Calculated properties

* Pd2Ag3 in No. 166: r²SCAN average vacancy-set energy 1.08 eV
* ThCu2Al5 in No. 71: r²SCAN average vacancy-set energy 0.68 eV
* Sr3Ag2In9 in No. 71: r²SCAN average vacancy-set energy 0.78 eV
* CaNiIr in No. 74: r²SCAN average vacancy-set energy 1.60 eV
* Co2HfAl in Fm-3m: r²SCAN average vacancy-set energy 1.76 eV
* Rh2CuSb in No. 139: r2SCAN+rVV10 average vacancy-set energy 1.03 eV
* MnIr3 in No. 194: r²SCAN average vacancy-set energy 1.83 eV
* MnRhSi in No. 62: r²SCAN average vacancy-set energy 1.91 eV
* Ti2NiSi2 in No. 12: r²SCAN average vacancy-set energy 1.84 eV
* MnNi4Ga3 in No. 166: r²SCAN average vacancy-set energy 0.30 eV
* La3Ni6Zn5 in No. 71: r²SCAN average vacancy-set energy 0.87 eV
* Co5Ni7 in No. 65: r²SCAN average vacancy-set energy 1.65 eV
* LuIr2 in No. 227: r²SCAN average vacancy-set energy 1.88 eV
* Ta3Ge2 in No. 127: r²SCAN average vacancy-set energy 0.61 eV
* CaCu2Al3 in No. 191: r²SCAN average vacancy-set energy 1.48 eV
* YPtAl in No. 62: r²SCAN average vacancy-set energy 1.82 eV